Compound, Symmetry, Case, Theory, Length of the most stretched Ga–N bond at 16.2% tensile strain [angstrom]
GaN (gallium nitride), P63mc, "ordered Sc-for-Ga substitution (1 per 6 Ga sites), hexagonal wurtzite, P31m-symmetric Ga5ScN6 cell with no net charge, stretched along [0001], free of lateral and shear stress", r2SCAN, 2.550